Within G0W0@ωB97X-D3(BJ)//ωB97X-D3(BJ), gaseous Pd(OH)(dmap) (name: (1-dimethylamino-2-propoxo)(hydroxo)palladium) (remark: not checked against measurements) is found to have an IE of occupied level 19, numbered from the top with degenerate levels merged of 17.4 eV, an IE of occupied level 20, numbered from the top with degenerate levels merged of 19.0 eV, an IE of occupied level 21, numbered from the top with degenerate levels merged of 20.8 eV, an IE of occupied level 22, numbered from the top with degenerate levels merged of 22.9 eV, an IE of occupied level 23, numbered from the top with degenerate levels merged of 23.9 eV and an IE of occupied level 24, numbered from the top with degenerate levels merged of 24.2 eV.

Within G0W0@ωB97X-D3(BJ)//ωB97X-D3(BJ), gaseous Fe(OH)(Me-amd) (name: (N,N'-dimethylacetamidinato)(hydroxo)iron) (remark: not checked against measurements) is found to have an IE of occupied level 19, numbered from the top with degenerate levels merged of 13.9 eV, an IE of occupied level 20, numbered from the top with degenerate levels merged of 14.1 eV, an IE of occupied level 21, numbered from the top with degenerate levels merged of 14.1 eV, an IE of occupied level 22, numbered from the top with degenerate levels merged of 14.5 eV, an IE of occupied level 23, numbered from the top with degenerate levels merged of 14.8 eV and an IE of occupied level 24, numbered from the top with degenerate levels merged of 15.2 eV.

gaseous HfBr(NMe2)2 (name: bromobis(dimethylamido)hafnium) was studied in G0W0@ωB97X-D3(BJ)//ωB97X-D3(BJ) (remark: not checked against measurements), where its IE of occupied level 19, numbered from the top with degenerate levels merged equals 27.3 eV and its IE of occupied level 20, numbered from the top with degenerate levels merged equals 39.2 eV.

gaseous Mo(MeCp)(CO)(NO) (name: carbonyl(methylcyclopentadienyl)(nitrosyl)molybdenum) was studied in G0W0@ωB97X-D3(BJ)//ωB97X-D3(BJ) (remark: not checked against measurements), where its IE of occupied level 19, numbered from the top with degenerate levels merged equals 21.8 eV, its IE of occupied level 20, numbered from the top with degenerate levels merged equals 22.9 eV, its IE of occupied level 21, numbered from the top with degenerate levels merged equals 24.2 eV, its IE of occupied level 22, numbered from the top with degenerate levels merged equals 27.4 eV, its IE of occupied level 23, numbered from the top with degenerate levels merged equals 33.5 eV and its IE of occupied level 24, numbered from the top with degenerate levels merged equals 34.3 eV.

Within G0W0@ωB97X-D3(BJ)//ωB97X-D3(BJ), gaseous Ru(MeCp) (name: (methylcyclopentadienyl)ruthenium) (remark: not checked against measurements) is found to have an IE of occupied level 19, numbered from the top with degenerate levels merged of 21.1 eV, an IE of occupied level 20, numbered from the top with degenerate levels merged of 22.2 eV, an IE of occupied level 21, numbered from the top with degenerate levels merged of 23.6 eV and an IE of occupied level 22, numbered from the top with degenerate levels merged of 26.4 eV.

Within G0W0@ωB97X-D3(BJ)//ωB97X-D3(BJ), gaseous Hguan (name: N,N'-diisopropyl-N'',N''-dimethylguanidine) is found to have an IE of occupied level 19, numbered from the top with degenerate levels merged of 19.2 eV and an IE of occupied level 20, numbered from the top with degenerate levels merged of 19.8 eV.

gaseous FeCpCl (name: chloro(cyclopentadienyl)iron) was studied in G0W0@ωB97X-D3(BJ)//ωB97X-D3(BJ) (remark: not checked against measurements), where its IE of occupied level 19, numbered from the top with degenerate levels merged equals 18.6 eV, its IE of occupied level 20, numbered from the top with degenerate levels merged equals 23.1 eV, its IE of occupied level 21, numbered from the top with degenerate levels merged equals 23.5 eV and its IE of occupied level 22, numbered from the top with degenerate levels merged equals 27.7 eV.

Within G0W0@ωB97X-D3(BJ)//ωB97X-D3(BJ), gaseous MoCl4(OtBu) (name: (tert-butoxo)tetrachloromolybdenum) (remark: not checked against measurements) is found to have an IE of occupied level 19, numbered from the top with degenerate levels merged of 16.7 eV, an IE of occupied level 20, numbered from the top with degenerate levels merged of 17.5 eV, an IE of occupied level 21, numbered from the top with degenerate levels merged of 20.0 eV, an IE of occupied level 22, numbered from the top with degenerate levels merged of 23.6 eV, an IE of occupied level 23, numbered from the top with degenerate levels merged of 24.2 eV and an IE of occupied level 24, numbered from the top with degenerate levels merged of 24.9 eV.